Calculated properties

A B atom (bonded to 3 H, and to Si and 2 Ti of the surface) of intact adsorbed BH3 on bare C54-TiSi2(001) (coverage 0.64 per nm²) was studied in r2SCAN ΔSCF on r2SCAN+rVV10 geometries (remark: its lab check passed, but had no case like this; the thin slab distorts; the surface is metastable, as it has a lower form; a bond of the surface opens), where its core-level B 1s binding energy (from the Fermi level, calibrated to one measured line) equals 188.03 eV.
Within HSE06 ΔSCF on r2SCAN+rVV10 geometries, a B atom (in B2H6; bonded to 3 H, and to O of the surface) of reacted B2H6 (rearranged) on bare (111) face of Cu2O (θ = 0.81 nm⁻²) (remark: its lab check passed, but had no case like this; another termination may be more stable; the surface is metastable, as it has a lower form; includes a rearrangement of the slab; other products may be lower; less sure, as electrons probably drifted into a level that the hole pulls down) is found to have a core-level B 1s binding energy (from the vacuum level of the adsorbate-free surface, calibrated to one measured line) of 195.02 eV.